First-principles data

crystal & space group & system & method & remark & result & expt. \\
\hline
AgSO4 & P-1 & -1.5% equibiaxial strain in (010) & DFT (r2SCAN) & - & density of states within about 0.4 eV of the Fermi level 0.318 states/eV per atom; energy relative to the unstrained cell 0.814 meV/atom; mean in-plane stress, positive in tension -0.646 GPa & - \\
Sc3ZrAs2 & P-4m2 & - & MS2 & - & density of states within about 0.2 eV of the Fermi level 0.757 states/eV per atom & - \\
NaBiS2 & R-3m & - & DFT (r2SCAN) & - & density 4.032 g/cm³; mean distance to the nearest neighbour 2.637 Å; lattice constant a 4.150 Å; lattice constant c 24.53 Å; mean distance from the Na site to its 2 nearest neighbours 2.570 Å & - \\
AgGa2Si5 & C2/m & - & DFT-PBEsol & - & lowest optical phonon at the zone centre (negative if imaginary) -122.7 cm⁻¹ & - \\
AgCN & P6mm & - & r2SCAN+D3(BJ) & doubtful: it relaxed to a cell whose proportions differ from the given one's by over 8% & lowest optical phonon at the zone centre (negative if imaginary) 153.7 cm⁻¹ & - \\
LiNbO3-type ZnSnO3 & R3c & - & hybrid DFT (HSE06) & - & calculated band gap 3.15 eV & band gap 3.4 eV \\
Ba2AlIn3Se4Te4 & Pm & - & DFT-PBEsol & - & hole mass (harmonic mean over directions) 0.736 m_e; shear modulus (Hill average) 12.21 GPa; Young's modulus (Hill average) 31.26 GPa; highest zone-centre vibration of the computed cell 334.2 cm⁻¹; energy of mixing from BaAl2Se2Te2 and BaIn2Se2Te2 in the Cccm structure 3.967 meV/atom; Poisson's ratio (Hill average) 0.280 & - \\
Be3Zn2SeTe4 & R3m & -2.25% uniaxial strain along [11-20], other dimensions held & DFT-PBEsol & without LO-TO splitting & highest zone-center phonon frequency 531 cm-1 & - \\
Mn2Fe2PdPt & P2/m & - & vdW-DF-cx & not the ground state & density of states within about 0.2 eV of the Fermi level 0.925 states/eV per atom; spin polarisation near the Fermi level -27.32 %; largest spin moment on one atom 3.392 μB & - \\
BaCaOS & P63mc & - & PBEsol+U & - & shear modulus (Hill average) 19.05 GPa; Young's modulus (Hill average) 50.99 GPa; elastic constant C11 77.35 GPa; elastic constant C12 41.08 GPa; elastic constant C13 43.08 GPa & - \\
Cd3PFI2 & Pm & - & DFT (r2SCAN) & doubtful: this method may have relaxed the cell to another structure than the given one & volume 31.1 Å³/atom & - \\
CaRhAlSi2 & I-4m2 & - & mBEEF & - & calculated band gap 0.00 eV & - \\